DFT results

r2SCAN predicts that Pd2ZrSb in P63/mmc has an absorptive part of the interband relative permittivity at 0.5 eV of 11, an absorptive part of the interband relative permittivity at 0.75 eV of 24, an absorptive part of the interband relative permittivity at 1 eV of 29, an absorptive part of the interband relative permittivity at 1.25 eV of 19, an absorptive part of the interband relative permittivity at 1.5 eV of 18 and an absorptive part of the interband relative permittivity at 2 eV of 18.